{"compound": "Ni at the Σ13 (431)[-111] STGB in fcc Cu", "system": "areal solute density 1/0.98 nm⁻²", "method": "DFT (r2SCAN)", "remark": "this method missed its lab check", "segregation energy at the most stable site, relative to a substitutional site in bulk Cu (negative = favorable segregation) [eV]": 0.02}